Computed values

According to PET-OMAD-S (machine-learned potential), Mo₅Pt₄ (I4/mmm, No. 139) has a shear modulus (Hill average) of 111.9 GPa, a Young's modulus (Hill average) of 296.7 GPa, an elastic constant C11 of 460.8 GPa, an elastic constant C12 of 147.5 GPa, an elastic constant C13 of 243.3 GPa and an elastic constant C33 of 373.6 GPa.
At the SevenNet-l3i5 (machine-learned potential) level, Pd₄NiCuSn₂ (Pmmm, No. 47) shows a shear modulus (Hill average) of 39.80 GPa, a Young's modulus (Hill average) of 108.7 GPa and a Poisson's ratio (Hill average) of 0.365.
According to PET-OMat-S (machine-learned potential), Pd₁₀ZnCuBi₂ (I4/mmm, No. 139) has a shear modulus (Hill average) of 38.95 GPa, a Young's modulus (Hill average) of 105.9 GPa, a highest zone-centre vibration of the computed cell of 219.5 cm⁻¹, an energy of mixing from Pd5ZnBi and Pd5CuBi in the P4/mmm structure of 2.029 meV/atom, a Poisson's ratio (Hill average) of 0.359 and a longitudinal speed of sound in a polycrystal of 4.020 km/s.
According to PBEsol, RbAgF₂ (R-3m, No. 166) has a shear modulus (Hill average) of 3.33 GPa, a Young's modulus (Hill average) of 9.41 GPa, an elastic constant C11 of 17.25 GPa, an elastic constant C12 of 11.60 GPa and an elastic constant C13 of 20.42 GPa.
At the MACE-MPA-0 (machine-learned potential) level, Hf₂WAlGa₂ (C2/m, No. 12) shows a shear modulus (Hill average) of 79.99 GPa, a Young's modulus (Hill average) of 207.2 GPa, a highest zone-centre vibration of the computed cell of 315.8 cm⁻¹, an energy of mixing from Hf2WAl3 and Hf2WGa3 in the R-3m structure of -14.97 meV/atom, a Poisson's ratio (Hill average) of 0.295 and a longitudinal speed of sound in a polycrystal of 4.887 km/s.
At the PBEsol level, MgZn₆O₇ (R3m, No. 160) shows a shear modulus (Hill average) of 40.56 GPa, a Young's modulus (Hill average) of 111.0 GPa, an elastic constant C11 of 214.7 GPa and an elastic constant C12 of 113.1 GPa.
At the PET-MAD-S 1.6 (machine-learned potential) level, CaAuMg₂Ga (Fmm2, No. 42) shows a shear modulus (Hill average) of 19.62 GPa, a Young's modulus (Hill average) of 52.71 GPa, a Poisson's ratio (Hill average) of 0.343, a longitudinal speed of sound in a polycrystal of 3.964 km/s, a transverse speed of sound in a polycrystal of 1.937 km/s and an elastic Debye temperature of 229.2 K.
According to PET-MAD-S 1.6 (machine-learned potential), Hf₄VC₅ (I4/mmm, No. 139) has a shear modulus (Hill average) of 169.2 GPa, a Young's modulus (Hill average) of 408.1 GPa, an elastic constant C11 of 457.6 GPa, an elastic constant C12 of 154.8 GPa, an elastic constant C13 of 86.38 GPa and an elastic constant C33 of 511.9 GPa.
At the EAM (force field) level, Pd₄Fe₇PtCo₄Ni₄ (I4mm, No. 107) shows a shear modulus (Hill average) of 51.24 GPa, a Young's modulus (Hill average) of 139.9 GPa, a highest zone-centre vibration of the computed cell of 318.2 cm⁻¹, an energy of mixing from PdFe2CoNi and PdPt2CoNi in the P4mm structure of -7.047 meV/atom, a Poisson's ratio (Hill average) of 0.365 and a longitudinal speed of sound in a polycrystal of 4.876 km/s.
According to PET-MAD-S 1.6 (machine-learned potential), Mg4Rh2Ag3 (P-3m1) has a shear modulus (Hill average) of 34.83 GPa, a Young's modulus (Hill average) of 93.00 GPa, an elastic constant C11 of 164.4 GPa, an elastic constant C12 of 68.71 GPa, an elastic constant C13 of 49.22 GPa and an elastic constant C33 of 182.0 GPa.
According to PET-MAD-S 1.6 (machine-learned potential), Al₇P₄Sb₃ (R3, No. 146) has a shear modulus (Hill average) of 37.74 GPa, a Young's modulus (Hill average) of 94.89 GPa, an elastic constant C11 of 122.0 GPa, an elastic constant C12 of 40.07 GPa, an elastic constant C13 of 32.56 GPa and an elastic constant C33 of 131.6 GPa.
According to PET-MAD-S 1.6 (machine-learned potential), Y₃LuSi₄ (Cm, No. 8) has a shear modulus (Hill average) of 59.65 GPa, a Young's modulus (Hill average) of 141.8 GPa, a highest zone-centre vibration of the computed cell of 330.3 cm⁻¹, an energy of mixing from YSi and LuSi in the Cmcm structure of 12.55 meV/atom, a Poisson's ratio (Hill average) of 0.189 and a longitudinal speed of sound in a polycrystal of 5.360 km/s.
According to PBEsol, ordered MgSe₀.₇₅S₀.₂₅ (R3m, No. 160) has a shear modulus (Hill average) of 7.65 GPa, a Young's modulus (Hill average) of 21.44 GPa, an energy of mixing from MgSe and MgS in the I-43m structure of 1.655 meV/atom, a Poisson's ratio (Hill average) of 0.402, a longitudinal speed of sound in a polycrystal of 4.413 km/s and a transverse speed of sound in a polycrystal of 1.787 km/s.
At the PET-OMat-S (machine-learned potential) level, Ba2SrFe3O9 (P-3m1) shows a shear modulus (Hill average) of 78.72 GPa, a Young's modulus (Hill average) of 193.6 GPa, a highest zone-centre vibration of the computed cell of 465.4 cm⁻¹, an energy of mixing from BaFeO3 and SrFeO3 in the Pm-3m structure of 5.996 meV/atom, a Poisson's ratio (Hill average) of 0.230 and a longitudinal speed of sound in a polycrystal of 6.176 km/s.
At the SevenNet-l3i5 (machine-learned potential) level, SrBi₂TiO₆ (R3, No. 146) shows a shear modulus (Hill average) of 20.81 GPa, a Young's modulus (Hill average) of 56.96 GPa, an elastic constant C11 of 139.6 GPa, an elastic constant C12 of 108.5 GPa, an elastic constant C13 of 35.12 GPa and an elastic constant C33 of 79.10 GPa.
At the PET-OMat-S (machine-learned potential) level, ZrTaSi (I4/mmm, No. 139) shows a shear modulus (Hill average) of 67.99 GPa, a Young's modulus (Hill average) of 177.3 GPa, an elastic constant C11 of 203.3 GPa, an elastic constant C12 of 170.4 GPa, an elastic constant C13 of 76.99 GPa and an elastic constant C33 of 301.3 GPa.